Simulation summary

Crystal & Symmetry & Case & Theory & CBM effective mass [m0] \\
\hline
BaSrCa2Sb2O & I4mm & - & HSE06 & 0.21 \\
GaS & R-3m & at 2 GPa & HSE06+D3 & 0.45 \\